low-density amorphous structure of InGaZnO4 at 4.75 grams per cubic centimetre, O atom (neighbours Zn at 1.92 Å (which has 4 O), In at 2.09 Å (4 O), In at 2.45 Å (6 O), In at 2.48 Å (5 O); 2.73 Å from the defect) at an O vacancy (charge +2; the missing O was bonded to 2 In and 1 Zn; nearest metals In at 2.2 Å, Zn at 2.3 Å, In at 2.4 Å, Ga at 3.2 Å and In at 3.5 Å), 1 eV broadening, energy scale calibrated to ZnO's measured peak
functional: LAK with a full core hole on r²SCAN geometries
remark: such values missed their lab check; a learned potential made the glass; includes a lasting rearrangement of the glass
onset energy of the oxygen K-edge NEXAFS spectrum at the 0.25 Mb level: 529.71 eV
O K-edge XAS centroid (528–548 eV): 538.02 eV
X-ray absorption peak energy Ep (O K edge, 1st of 4 peaks): 530.1 eV
O K-edge XAS peak position (peak 2 of 4): 532.5 eV
oxygen K-edge NEXAFS peak position (3rd peak out of 4): 538.7 eV
4th peak energy in O K-XANES (of 4 peaks): 542.4 eV

amorphous phase of In-Ga-Zn-O with 1:1:2 cation stoichiometry, O atom (neighbours Zn at 1.94 Å (which has 4 O), Zn at 2.10 Å (5 O), In at 2.18 Å (5 O), In at 2.30 Å (6 O)), defect-free, quenched sample 3, 1 eV broadening, energy scale calibrated to ZnO's measured peak
functional: r²SCAN with a full core hole
remark: such values missed their lab check; a learned potential made the glass
onset energy of the oxygen K-edge NEXAFS spectrum at the 0.25 Mb level: 531.44 eV
O K-edge XAS centroid (528–548 eV): 537.99 eV
X-ray absorption peak energy Ep (O K edge, 1st of 2 peaks): 532.7 eV
O K-edge XAS peak position (peak 2 of 2): 538.0 eV

amorphous In-Ga-Zn oxide (In:Ga:Zn = 4:1:1), O atom (neighbours Ga at 1.89 Å (which has 4 O), Zn at 2.08 Å (4 O), In at 2.14 Å (6 O), In at 2.40 Å (6 O)), defect-free, quenched sample 3, 1 eV broadening, energy scale calibrated to ZnO's measured peak
functional: LAK with a full core hole on r²SCAN geometries
remark: such values missed their lab check; a learned potential made the glass
onset energy of the oxygen K-edge NEXAFS spectrum at the 0.25 Mb level: 532.37 eV
O K-edge XAS centroid (528–548 eV): 538.11 eV
X-ray absorption peak energy Ep (O K edge, 1st of 2 peaks): 534.4 eV
O K-edge XAS peak position (peak 2 of 2): 540.6 eV

amorphous phase of In-Ga-Zn-O with 4:2:3 cation stoichiometry, O atom (of a hydroxyl; neighbours Zn at 1.98 Å (which has 4 O), Zn at 2.05 Å (4 O), Zn at 2.06 Å (4 O); H at 0.989 Å; 0.99 Å from the defect) at interstitial H (charge +1; as a hydroxyl; nearest metals Zn at 2.3 Å, Zn at 2.4 Å, Zn at 2.8 Å, In at 2.9 Å and Zn at 2.9 Å), 1 eV broadening, energy scale calibrated to ZnO's measured peak
functional: r²SCAN with half a core hole
remark: such values missed their lab check; a learned potential made the glass
onset energy of the oxygen K-edge NEXAFS spectrum at the 0.25 Mb level: 534.09 eV
O K-edge XAS centroid (528–548 eV): 540.37 eV
position of the only O K-edge absorption peak: 540.3 eV

amorphous phase of In-Ga-Zn-O with 3:1:1 cation stoichiometry, O atom (neighbours Ga at 1.83 Å (which has 4 O), Zn at 2.02 Å (4 O), In at 2.22 Å (5 O), In at 2.41 Å (6 O); 3.08 Å from the defect) at an O vacancy (charge +2; the missing O was bonded to 2 In, 1 Ga and 1 Zn; nearest metals Zn at 2.1 Å, In at 2.5 Å, In at 2.5 Å, Ga at 2.7 Å and In at 3.5 Å), 1 eV broadening, energy scale calibrated to ZnO's measured peak
functional: r²SCAN with a full core hole
remark: such values missed their lab check; a learned potential made the glass; includes a lasting rearrangement of the glass
onset energy of the oxygen K-edge NEXAFS spectrum at the 0.25 Mb level: 532.17 eV
O K-edge XAS centroid (528–548 eV): 538.41 eV
X-ray absorption peak energy Ep (O K edge, 1st of 2 peaks): 535.0 eV
O K-edge XAS peak position (peak 2 of 2): 541.7 eV

glassy In2O3, O atom (neighbours In at 2.11 Å (which has 6 O), In at 2.11 Å (6 O), In at 2.16 Å (6 O), In at 2.35 Å (6 O)), defect-free, quenched sample 4, 1 eV broadening, energy scale calibrated to ZnO's measured peak
functional: r²SCAN with a full core hole
remark: such values missed their lab check; a learned potential made the glass
onset energy of the oxygen K-edge NEXAFS spectrum at the 0.25 Mb level: 531.87 eV
O K-edge XAS centroid (528–548 eV): 537.92 eV
X-ray absorption peak energy Ep (O K edge, 1st of 2 peaks): 533.6 eV
O K-edge XAS peak position (peak 2 of 2): 538.4 eV

amorphous In-Zn oxide (In:Zn = 1:3), O atom (of those within 4 Å) whose 1s level changes most at an O vacancy (charge 0)
functional: r²SCAN with half a core hole
remark: such values missed their lab check; a learned potential made the glass; most sites may ionize in a larger cell; some sites aren't minima in HSE06; some sites include a lasting rearrangement of the glass
O K-edge XAS leading-edge position at a cross section of 0.25 Mb, averaged across the 3 absorbing atoms each bonded to 4 Zn, with 1 eV broadening and energies calibrated to the measured ZnO peak: 531.82 eV
O K-edge NEXAFS centroid position (528 to 548 eV, broadened by 1 eV, energy axis calibrated on the experimental ZnO peak, mean of 16 absorbing sites): 538.53 eV
centroid energy Ec of the O K-edge X-ray absorption spectrum (integration window 528–548 eV, 1 eV broadening, measured ZnO peak as energy calibrant, smallest value for 16 sites): 537.94 eV
center of gravity of the O K-edge absorption spectrum between 528 and 548 eV (broadened by 1 eV, calibrated against the measured peak of ZnO, highest of 16 sites): 539.10 eV
1-standard-deviation spread in the center of gravity of the O K-edge absorption spectrum over 16 sites: 0.35 eV
normalized first moment of the O K-edge XAS (528 to 548 eV, 1 eV broadening, aligned to the measured ZnO peak), averaged across the 3 sites with bonds to 3 In and 1 Zn: 538.21 eV

amorphous phase of In-Ga-Zn-O with 2:1:1 cation stoichiometry, O atom (neighbours Ga at 1.92 Å (which has 4 O), In at 2.11 Å (5 O), In at 2.25 Å (6 O), In at 2.45 Å (5 O)), defect-free, quenched sample 3, 1 eV broadening, energy scale calibrated to ZnO's measured peak
functional: LAK with a full core hole on r²SCAN geometries
remark: such values missed their lab check; a learned potential made the glass
onset energy of the oxygen K-edge NEXAFS spectrum at the 0.25 Mb level: 532.04 eV
O K-edge XAS centroid (528–548 eV): 538.25 eV
X-ray absorption peak energy Ep (O K edge, 1st of 4 peaks): 534.1 eV
O K-edge XAS peak position (peak 2 of 4): 537.1 eV
oxygen K-edge NEXAFS peak position (3rd peak out of 4): 539.3 eV
4th peak energy in O K-XANES (of 4 peaks): 541.8 eV

amorphous phase of In-Ga-Zn-O with 3:1:2 cation stoichiometry, O atom (neighbours Ga at 1.83 Å (which has 4 O), Ga at 2.02 Å (4 O), Zn at 2.12 Å (4 O), In at 2.14 Å (5 O); 1.69 Å from the defect) at an O vacancy (charge +2; the missing O was bonded to 1 In, 1 Ga and 2 Zn; nearest metals Ga at 1.9 Å, In at 2.4 Å, Zn at 2.4 Å, Zn at 2.9 Å and Zn at 3.0 Å), 1 eV broadening, energy scale calibrated to ZnO's measured peak
functional: LAK with a full core hole on r²SCAN geometries
remark: such values missed their lab check; a learned potential made the glass; includes a lasting rearrangement of the glass
onset energy of the oxygen K-edge NEXAFS spectrum at the 0.25 Mb level: 532.56 eV
O K-edge XAS centroid (528–548 eV): 538.91 eV
X-ray absorption peak energy Ep (O K edge, 1st of 4 peaks): 534.2 eV
O K-edge XAS peak position (peak 2 of 4): 535.4 eV
oxygen K-edge NEXAFS peak position (3rd peak out of 4): 540.8 eV
4th peak energy in O K-XANES (of 4 peaks): 547.2 eV

amorphous In-Ga-O with In:Ga = 1:1, O atom (neighbours Ga at 1.84 Å (which has 4 O), In at 2.08 Å (5 O), In at 2.10 Å (5 O)), defect-free, quenched sample 3, 1 eV broadening, energy scale calibrated to ZnO's measured peak
functional: LAK with a full core hole on r²SCAN geometries
remark: such values missed their lab check; a learned potential made the glass
onset energy of the oxygen K-edge NEXAFS spectrum at the 0.25 Mb level: 531.85 eV
O K-edge XAS centroid (528–548 eV): 538.73 eV
X-ray absorption peak energy Ep (O K edge, 1st of 4 peaks): 533.1 eV
O K-edge XAS peak position (peak 2 of 4): 536.8 eV
oxygen K-edge NEXAFS peak position (3rd peak out of 4): 538.8 eV
4th peak energy in O K-XANES (of 4 peaks): 546.4 eV

amorphous phase of In-Ga-Zn-O with 10:1:1 cation stoichiometry, O atom (neighbours In at 2.10 Å (which has 5 O), In at 2.15 Å (6 O), In at 2.19 Å (5 O), In at 2.32 Å (6 O)), defect-free, quenched sample 2, 1 eV broadening, energy scale calibrated to ZnO's measured peak
functional: r²SCAN with half a core hole
remark: such values missed their lab check; a learned potential made the glass
onset energy of the oxygen K-edge NEXAFS spectrum at the 0.25 Mb level: 531.64 eV
O K-edge XAS centroid (528–548 eV): 538.55 eV
X-ray absorption peak energy Ep (O K edge, 1st of 2 peaks): 533.7 eV
O K-edge XAS peak position (peak 2 of 2): 536.7 eV

amorphous In-Ga oxide (In:Ga = 3:1), O atom (neighbours Ga at 1.85 Å (which has 4 O), In at 2.12 Å (4 O), In at 2.17 Å (6 O)), defect-free, quenched sample 2, 1 eV broadening, energy scale calibrated to ZnO's measured peak
functional: r²SCAN with a full core hole
remark: such values missed their lab check; a learned potential made the glass
onset energy of the oxygen K-edge NEXAFS spectrum at the 0.25 Mb level: 531.93 eV
O K-edge XAS centroid (528–548 eV): 537.93 eV
X-ray absorption peak energy Ep (O K edge, 1st of 3 peaks): 533.5 eV
O K-edge XAS peak position (peak 2 of 3): 535.8 eV
oxygen K-edge NEXAFS peak position (3rd peak out of 3): 540.2 eV

amorphous phase of In-Ga-Zn-O with 2:1:2 cation stoichiometry, O atom (neighbours Zn at 2.00 Å (which has 4 O), In at 2.13 Å (6 O), In at 2.13 Å (6 O), In at 2.61 Å (6 O)), defect-free, quenched sample 3, 1 eV broadening, energy scale calibrated to ZnO's measured peak
functional: LAK with a full core hole on r²SCAN geometries
remark: such values missed their lab check; a learned potential made the glass
onset energy of the oxygen K-edge NEXAFS spectrum at the 0.25 Mb level: 531.31 eV
O K-edge XAS centroid (528–548 eV): 538.21 eV
X-ray absorption peak energy Ep (O K edge, 1st of 3 peaks): 532.8 eV
O K-edge XAS peak position (peak 2 of 3): 537.7 eV
oxygen K-edge NEXAFS peak position (3rd peak out of 3): 539.7 eV